Simulation summary

[revTPSS] ScInAlGaO6 (R3) (remark: doubtful: it includes the strain energy of another functional's geometry): mixing energy relative to ScInAl2O6 and ScInGa2O6 in the R3 structure = 2.311 meV per atom